vdW-DF2 gives Cd substituting for Nb in LiNbO2 (space group P63/mmc) (1 in 8) a calculated HOMO-LUMO energy gap ΔEHL of 0.000 eV. GGA-PBEsol predicts that As at the Bi position in Ba2SrNBi (space group P2/m) (1/6 substitution) has a calculated HOMO-LUMO energy gap ΔEHL of 0.000 eV. HLE17 gives Cr substituting for In in chalcopyrite AgInS2 (space group I-42d) (1 in 10) a calculated HOMO-LUMO energy gap ΔEHL of 0.000 eV. optB88-vdW predicts that a neutral In-site vacancy (site 1 of 2) in In4Al3Sb7 (space group Imm2) (28-site supercell) has a calculated HOMO-LUMO energy gap ΔEHL of 0.000 eV.